Simulation summary

| Formula | Symmetry | Case | Method | Remark | Result |
|---|---|---|---|---|---|
| gas-phase dissociative ionization e⁻ + WCl5(NEtMe) → WCl4(NEtMe)⁺ + Cl + 2 e⁻ | - | - | B2GP-PLYP-D3(BJ)//ωB97X-D3(BJ) | not checked against measurements | thermodynamic threshold energy at 0 K 9.95 eV |
| IGZO (InGaZnO4) | P2/m | pair made of a Ga-on-Zn antisite defect and a Zn-on-Ga antisite defect, Ga and Zn ordered in rows, charge +1, spin 1/2, about C1 symmetry, nucleus: O with 1 Ga at 1.95 Å and 2 Zn at 2.04 to 2.07 Å, with the most spin | HSE06 | - | ¹⁷O A-tensor eigenvalue of smallest magnitude 63.4 MHz; intermediate-magnitude principal value of the ¹⁷O hyperfine tensor 63.7 MHz; ¹⁷O HFC principal value A_ii (greatest in magnitude) -282 MHz; core contribution to the ¹⁷O Fermi contact term 99.2 MHz |
| acetylacetone (enol) adsorbed on AlN(0001), with NH2 on three in four of the top Al atoms and NH3 on the rest | - | molecular adsorption, coverage 1.00 nm⁻² | HSE06-D3//r2SCAN+rVV10 | not checked against measurements; the slab has an unscreened polarization field | energy of adsorption, negative when adsorption is favorable -0.58 eV |
| W(110)/monoclinic HfO2(010)/W(110) with an excess of 5.6 O atoms nm⁻² | - | O atom (bonded to 1 Al at 1.89 Å, 1 W at 2.01 Å and 1 Hf at 2.09 Å; bonded to the added Al; 2.0 Å into the monoclinic HfO2(010) from the electrode's outer plane) at Al on Hf's site (3.0 Å into the monoclinic HfO2(010) from the electrode's outer plane) in a stack | PBEsol ΔSCF on r2SCAN geometries | atoms' shifts narrowly missed their lab check; one small model of the interface | O 1s core-level shift relative to the same atom in the defect-free structure -0.27 eV; initial-state term of ΔE_B(O 1s) relative to the same atom in the defect-free model -0.31 eV; O 1s ΔBE, final-state part (with defect minus without, same atom) 0.04 eV |
| amorphous 3:2:1 indium-gallium-zinc oxide | - | O atom (bonded to 3 In and 1 Ga; 2.65 Å from the defect) at interstitial H (charge -1; as H on metal; nearest metals In at 1.9 Å, In at 2.0 Å, Ga at 2.8 Å, Ga at 3.0 Å and In at 3.5 Å) | r2SCAN | not checked against measurements; a learned potential made the glass; the structure isn't a minimum in HSE06; usually not the lowest form at this charge; without the cell's charged background, about 0.2 eV higher per unit of positive charge; with the core hole its sign may differ | initial-state O 1s core-level shift (CLS) from the mean O binding energy in the defect-free film -0.20 eV; initial-state O 1s core-level shift (CLS) from the same atom's binding energy in the pristine structure -0.05 eV |
| hydroxylated (101) face of α-cristobalite (SiO2) bearing 4.9 Q³ silanols per nm² | - | etch step (*O)Si(OH)3 + HCOOH(g) → *OH + Si(OCHO)(OH)3(g) (HCOOH breaking the last Si-O back bond; once the site has reacted with 2 H2O), in-plane cell area of 1.63 nm² | r2SCAN+rVV10 | - | highest occupied eigenvalue of the reacted slab, referenced to the vacuum level, with no gas-phase products present -7.86 eV; position of the slab's lowest empty electronic level after the step and loss of any gaseous product (vacuum level set to zero) -1.39 eV; outward dipole difference per cell, μ_final − μ_initial, between the surfaces after and before the step, with any gaseous product desorbed 0.27 e Å |
| non-polar orthorhombic (Pbcn) HfO2 with La on 6.25% of the cation sites and compensating vacancies on 1.56% of the O sites, with the dopants filling adjacent cation planes in turn, normal to the polar phase's c axis | - | variable-cell relaxation to zero stress, Hf30La2O63 supercell | HSE06 on r2SCAN+rVV10 geometries | not checked against measurements | highest occupied level relative to that of the polar Pca2_1 phase, aligned at the anions -0.24 eV; conduction band edge relative to that of the polar Pca21 phase, with levels aligned at the anions 0.18 eV |
| Cl at the Σ9 symmetric tilt grain boundary with [1-10] tilt axis and (114) habit plane in fcc Cu | - | substitutional at the most open Cu site, one solute per 1.08 nm² | r2SCAN | this method missed its lab check | energy of the segregated solute minus that of the solute on a substitutional site in bulk Cu -0.56 eV |
| Si30C10O55H30 model of organosilicate glass (SiCOH) with a methyl-to-silicon ratio of 1:3 | - | one CO molecule, in the limiting constriction of one cell, whose centre lies 1.78 Å from the nearest atom of the undistorted network, shortest contact 2.46 Å for O···H | r2SCAN+rVV10 | not checked against measurements; the glass is a bond-switching model; the gas only turns or shifts at the saddle; the top is approximate, as no saddle converged | E_a for permeation (highest transition state on the easiest route through the glass vs. the free gas) 0.00 eV; diffusion barrier (highest point on the lowest-barrier path through the glass, relative to the lowest-energy site) 0.25 eV; ZPE correction to the permeation barrier 0.02 eV |
| reaction SiCl2OCH(CH2N(CH3)2)(CH3)* → SiClOCH(CH2N(CH3)2)(CH3)* + Cl* on Ni/Si-terminated NiSi(010) (axes b < a < c) | - | - | r2SCAN+rVV10//rev-vdW-DF2 | not checked against measurements; the surface itself rearranges | surface reaction energy ΔE, each adsorbate in its own cell -0.26 eV |
| wurtzite AlN in which Be replaces 18.8% of the cations and 6.25% of the N sites are left vacant for charge compensation | - | σ = 0, monodomain, single SQS configuration, Al39Be9N45 | PBEsol | not checked against measurements | elastic modulus C11 321 GPa; elastic modulus C12 122 GPa; elastic modulus C13 101 GPa; elastic modulus C33 299 GPa; elastic modulus C44 96 GPa |
| gaseous BF3(NH3)⁺ | - | doublet, in loosely held pieces, cation of: amminetrifluoroboron | ωB97X-D3(BJ) | - | ZPVE 1.274 eV; lowest harmonic wavenumber ν̃_min 39 cm⁻¹; highest harmonic frequency 3560 cm⁻¹ |
| otherwise clean Si(001)-2×1, with its top layer of Ge | - | reaction C(CH3)3* → H* + CH2C(CH3)2(g) (β-hydride elimination; the group's β H atom goes to a surface Ge atom that is two bonds from its site) at the two atoms of one dimer (Ge-C(CH3)3 and Ge-H), 2.36 nm² cell | rev-vdW-DF2//r2SCAN+rVV10 | not checked against measurements; a spin crossing wasn't calculated; a state with two lone dangling bonds may have a lower, spin-polarized form | E_a 1.78 eV; reverse barrier from the adsorbed products 0.93 eV; overall energy barrier including desorption (largest rise from any state to a later one) 1.94 eV |
| Ag adatom on free-standing 1H-MoSe2 monolayer with a Mo monovacancy | - | - | RPBE on r2SCAN+rVV10 geometries | the same calculation in r2SCAN+rVV10 missed its lab check | E_ads at the most favorable site, referenced to the isolated atom, positive for binding 2.12 eV; energy relative to an adatom on the pristine sheet at its deepest site -1.96 eV |
| chain-C6 adsorbed on Ir(211) | - | chain-C6: a chain of bare carbon atoms | optB88-vdW//rev-vdW-DF2 | the same calculation in rev-vdW-DF2 missed its lab check | reaction energy of formation from gaseous CH4 and gaseous H2 9.65 eV |
| isolated slab with 2 metal-atom layers built from bulk antipolar Pbca ZrO2 in the (211) orientation | - | indexing cell: 10.1 × 5.3 × 5.1 Å, adsorbates: none | r2SCAN+rVV10 | not checked against measurements; it may have no barrier to the lower form; only metastable | E_surf (mean of both faces) 1.47 J/m^2; E − E(bulk monoclinic P21/c) 1061.6 meV per cation; E_rel with respect to the lowest minimum located for this film 8 meV per cation; absolute vacuum-level difference between the two surfaces 0.00 eV |